formula; space group; system; method; remark; formation energy [eV per atom]; experiment
PdPt5GeSi5; Pm; -; r²SCAN; -; -0.55; -
SnGeSe2; Cmc21, No. 36; -; LDA; doubtful: it includes the strain energy of another functional's geometry; -0.29; -
PbZnS2; P-6m2, No. 187; -; rev-vdW-DF2; -; -0.51; -
orthorhombic perovskite barium titanate; -; -; WC; -; -3.19; BaTiO3 (P4mm): formation enthalpy = -1659.8 kJ/mol, or -3.4405 eV/atom (298 K)
SiGeO4; P1; P1 order with 50% unlike pairs; PBEsol; -; -2.28; -
lithium thioindate (LiInS2); P3m1, No. 156; -; RPBE; doubtful: it includes the strain energy of another functional's geometry; -0.65; -
Ga4NPSb2; R3m, No. 160; -; PBE; -; 0.01; -
Ti2Ta2Ni2B; I-4m2, No. 119; -; PBE; -; -0.34; -
Sn3Si4Ge7; R3m, No. 160; -; PET-MAD-S 1.6 (machine-learned potential); -; 0.07; -
CsCu2I3; Cmcm; -; PBEsol; -; -0.78; -
TlCu7O4; C2/m, No. 12; -; PBEsol; -; -0.40; -
CeHfN2; P4/mmm, No. 123; -; PBEsol; -; -1.65; -